First-principles data

At the HSE06 level, V_O with added N near the a-La₂O₃/a-SiO₂ interface (z = 1.8 Å into amorphous La₂O₃, with z = 0 at interface 1) (remark: one site in one model; not checked against measurements) shows a binding energy of N relative to a free N atom (positive if bound), charge state 0 before and after binding of 5.82 eV and a binding energy of N relative to a free N atom (positive if bound), Fermi level at the CBM of amorphous La₂O₃ of 8.55 eV.
According to rev-vdW-DF2//r2SCAN+rVV10, the reaction O-SnMe3* + H2O → O-SnMe2(OH)* + CH4 (co-reactant's ligand exchange; following O-H* + SnMe4 → O-SnMe3* + CH4; the grafted Sn is bonded to one O of the surface) on hydroxylated bixbyite In₂O₃(111), OH_br density = 3.4 nm⁻² (br = bridging) (surface cell area 1.78 nm²) (remark: not checked against measurements) has a reactant adsorption energy (negative if bound) of -0.90 eV, an energy change on going from the separated reactants to the separated products of -0.70 eV, a reaction energy at the most stable site found, from separated reactants to separated products of -0.99 eV, a reaction energy ΔE, separated reactants → adsorbed products (before desorption) of -0.93 eV and an energy cost of desorbing the gaseous product from the surface of 0.23 eV.
At the HISS level, a near-interface dangling-bond defect on a Si atom bonded to three O atoms, in SiO₂ on (001) silicon (model 4) (3.3 Å into the amorphous SiO2 from interface 1, total charge 0, reaction: Si• + HF → Si-F + H) (remark: one path at one site in one model; the released atom ends up bonded, not free; the reactants have a lower arrangement; not checked against measurements) shows an Ea,fwd of 0.88 eV.
According to r2SCAN+rVV10, clean amorphous Al₂O₃ with adsorbed O₃ (0.90 intact molecules per nm²) (remark: one small patch, and a learned potential made the glass) has a d_min(O_ads-Al_surf) of 1.87 Å and a largest O-O bond length change upon adsorption of 0.121 Å.
At the PBEsol at r2SCAN's lattice level, C on O's site next to Ta on Hf's site in HfO2 (space group Pca21) (charge -3, at a 4-fold site of O, C1 symmetry) shows a C–Ta bond length at the defect of 1.974 Å.
According to PBEsol + defect scattering theory, an Y monovacancy neighboring an interstitial N atom in Al₂Y (space group Fd-3m) (remark: not checked against measurements) has a residual resistivity per atomic percent in the dilute limit of 63.2 μΩ cm per at.%.
According to r2SCAN+rVV10 on rev-vdW-DF2 geometries, an ordered monolayer of the alkene C8H3F5 (Ge-H* + R-CH=CH2 → Ge-CH2CH2R*, R = pentafluorophenyl) on H-passivated Ge(100)-2×1 surface with H–Ge–Ge–H dimers (3.13 molecules per square nanometre, with 2 in the computational cell) (remark: this kind of calculation missed its lab check; such changes were mostly too negative) has a change in work function after coating, taken as the vacuum-level step with band bending neglected of 0.59 eV.
At the DD-r2SCAN level, an interstitial H atom in bixbyite scandium(III) oxide (net spin moment: 1 μB for charge 0, 0 μB for charge -1) (remark: one charge is never the lowest (negative U); such values missed their lab check) shows a vertical photoluminescence energy for electron capture at charge 0 of 2.23 eV, a vertical photoionisation energy for electron release from charge state -1 of 5.52 eV, a vertical photoluminescence energy for hole capture at charge -1 of 1.19 eV and a vertical excitation energy from the VBM to the defect level, initial charge state 0 of 4.48 eV.
At the r²SCAN level, a Ga atom (bonded to 5 O at 1.86 to 2.23 Å) in a-GaZnO (Ga:Zn = 1:1) (undefected host, quenched structure no. 4) (remark: such values missed their lab check; a learned potential made the glass) shows a ⁷¹Ga quadrupolar coupling constant C_Q of -16.4 MHz and a ηQ of 0.78.
According to ωB97M-V/C-PCM//B3LYP-D4, peracetic acid oxidation of the Si–C bond of the low-k organosilicate model cluster Si(OSiH₃)₂(OH)–CH₃ in water (microsolvated by 3 additional H2O, c(etchant) = 1 mol/L, oxidation in multiple steps) (remark: this method missed its lab check) has a ΔG of the reactant complex vs. separated reactants (25 °C) of 24.1 kJ/mol, a Gibbs free energy of the first transition state (Si-O bond formation and 3 H transfers) relative to the separated reactants at 25 °C of 112.0 kJ/mol, a relative Gibbs energy of the intermediate adduct (25 °C, separated reactants taken as zero) of 78.2 kJ/mol and a free energy of the product complex with respect to the isolated reactants at 25 °C of -311.7 kJ/mol.
At the LAK on r2SCAN geometries level, an O atom (bonded to 1 In and 3 Zn; 2.93 Å from the defect) at an O vacancy (charge +2; the missing O was bonded to 1 In and 3 Zn; nearest metals Zn at 2.4 Å, In at 2.4 Å, Zn at 2.5 Å, Zn at 2.7 Å and Zn at 2.9 Å) in a-InZnO (In:Zn = 1:3) (remark: such values missed their lab check; a learned potential made the glass) shows a NQCC C_Q for ¹⁷O of -2.91 MHz.
At the TASK on r2SCAN geometries level, AlSb:Ge (F-43m, N_Ge = 2.7×10²⁰ cm⁻³, 1.56% of Sb sites) (periodic dopant array, charge state q = 0, cell fixed to the undoped r2SCAN+rVV10 lattice, no SOC) (remark: not checked against measurements) shows a Fermi level position below the valence band maximum of the undoped host at the same hole concentration with a jellium background of 0.115 eV.
According to HISS, N on Si's site with added H near the interface of Si3N4 on Si(001) (4.3 Å into the Si from interface 1) (remark: one site in one model; the passivant doesn't stay bonded at the defect; not checked against measurements) has a binding energy of H relative to a free H atom (positive if bound), charge state 0 before and after binding of 3.11 eV, a BE relative to gas-phase atomic H (EF = (EC + EV)/2 of Si, positive = favorable binding) of 2.48 eV and an Eb vs. free H atom (EF = EC of Si, positive if bound) of 2.89 eV.
At the r²SCAN level, an O atom (bonded to 1 Ga and 2 Zn; 3.38 Å from the defect) at interstitial H (charge +1; as a hydroxyl; nearest metals Zn at 2.3 Å, Zn at 2.4 Å, Zn at 2.4 Å, Ga at 2.6 Å and Zn at 3.1 Å) in amorphous Ga-Zn oxide (Ga:Zn = 1:5) (remark: not checked against measurements; a learned potential made the glass; includes a lasting rearrangement of the glass; without the cell's charged background, about 0.2 eV higher per unit of positive charge; with the core hole its sign may differ) shows an initial-state chemical shift of the O 1s binding energy from its mean in the defect-free film of -0.30 eV and an initial-state O 1s core-level binding energy shift relative to the same atom in the defect-free structure of 0.36 eV.
According to optB88-vdW//rev-vdW-DF2, the H-elimination step cyclo[C(CH₂CH₃)(O)CHCCHCH]* → cyclo[C(CH₂CH₃)(O)CHCCCH]* + H* on an Ir(100) slab (remark: the same calculation in rev-vdW-DF2 missed its lab check) has an activation barrier relative to the adsorbed reactant of 0.54 eV.
According to r²SCAN, an Al vacancy near the interface of SiO₂ on the polar faces of Al₀.₂₅Ga₀.₇₅N (d = 1.4 Å from interface 2 into Al₀.₂₅Ga₀.₇₅N, (000-1) N-face of Al₀.₂₅Ga₀.₇₅N abutting SiO₂, NN: 4 N) (remark: one site in one model; the defect moves or rebonds away from this site; includes a wider rearrangement of the stack; not converged with the cell's size; the same calculation in HSE06 missed its lab check) has an effective correlation energy U_eff at charge state +2 of 0.14 eV and an effective correlation energy U_eff at charge state +1 of 0.92 eV.
According to DD-RSH-CAM + a hydrogenic model with r2SCAN's band mass, Ag on Bi's site in rhombohedral Bi2Se3 (space group R-3m) (remark: spin-orbit coupling matters here, and is left out; less sure for a partly filled d or f shell; this method missed its lab check) has a (0/-1) charge transition level above the VBM of 0.00 eV, a (0/-1) charge transition level below the CBM of 0.75 eV, a (-1/-2) charge transition level above the VBM of 0.00 eV and a (-1/-2) charge transition level below the CBM of 0.75 eV.
At the LAK on r2SCAN geometries level, InSb (F-43m) with Si on 6.25% of the Sb sites (9.0×10²⁰ cm⁻³) (periodic array of neutral dopants, at the undoped r2SCAN+rVV10 lattice, no spin-orbit coupling) (remark: not checked against measurements) shows a rigid-band Fermi energy measured downward from the valence band edge of the dopant-free host at matched hole density of 0.305 eV and a Fermi-level density of states N(EF) for the same number of holes in rigid host bands of 4.9e+21 per eV per cm³.
At the PBEsol on HSE06 geometries level, N on O's site next to Y on Hf's site in HfSiO4 (space group I41/amd) (charge 0, spin 1, about Cs symmetry, nucleus: Y with 7 O at 2.19 to 2.38 Å and 1 N at 2.68 Å, part of the defect, 2.68 Å from the atom with the most spin) shows a N↑ − N↓ in the atom's Voronoi cell of 0.015 electrons.
At the PBEsol on r2SCAN+rVV10 geometries level, a slab model of the tetragonal ZrO₂ (101) surface (P42/nmc, free-standing, 6 cation layers) (indexed on a 3.6 × 3.6 × 5.2 Å cell, with 2 H2O taken up on each face, doped with 1 La for Zr and 1 interstitial H per 45 Å² cell, dopants in the outermost cation layer) (remark: not checked against measurements; includes a lasting rearrangement of the host) shows a dopant solution energy (H₂O and hexagonal La₂O₃ consumed, monoclinic ZrO₂ formed) of -1.691 eV per La.
At the CCSD(T)//ωB97X-D3(BJ) level, the Co(CO)₂(NO)⁻ + CO channel of dissociative attachment to Co(CO)₃(NO) in the gas phase (remark: not checked against measurements; some of this molecule's thresholds have a large triples correction) shows a thermochemical threshold at 0 K of -0.09 eV.
At the HSE06 on r2SCAN geometries level, a Zn atom (bonded to 4 O at 1.90 to 2.20 Å) in a-InZnO (In:Zn = 1:5) (undefected host, quenched structure no. 5) (remark: such values missed their lab check; a learned potential made the glass; the sign means little, as η is near 1) shows a ⁶⁷Zn quadrupole coupling constant (C_Q) of -25.7 MHz.
According to transition-state theory with Eckart tunneling on PBE0-D3(BJ)//ωB97X-D3(BJ), the formation of Ti(CH₂)Cl₃ and H₂O from Ti(CH₃)Cl₃ and OH via gas-phase abstraction (remark: not checked against measurements) has a base-10 logarithm of the limiting high-pressure rate constant k∞ in cm³ molecule⁻¹ s⁻¹ at 100 °C of -11.3, a base-10 logarithm of the limiting high-pressure rate constant k∞ in cm³ molecule⁻¹ s⁻¹ at 200 °C of -11.4, a base-10 logarithm of the limiting high-pressure rate constant k∞ in cm³ molecule⁻¹ s⁻¹ at 300 °C of -11.5 and a base-10 logarithm of the limiting high-pressure rate constant k∞ in cm³ molecule⁻¹ s⁻¹ at 400 °C of -11.6.
At the r2SCAN+rVV10//rev-vdW-DF2 level, the splitting of surface-bound MoBr₄ into adsorbed MoBr₃ and one bromine adatom on the silicon-terminated (112) face of tetragonal MoSi₂ precovered with 8.1 chlorine atoms per square nanometer (1.24 nm² surface supercell) (remark: the same calculation in rev-vdW-DF2 missed its lab check on clean surfaces' barriers; the layer has a lower arrangement that the search missed; the saddle has no imaginary mode on a rigid slab; the surface itself rearranges; the layer rearranges into a higher form than its reference, and a lower one may exist; may include a further rebuilding of the surface; it binds differently on the clean surface) shows a TS energy shift, covered minus clean surface, gas-referenced of 4.07 eV.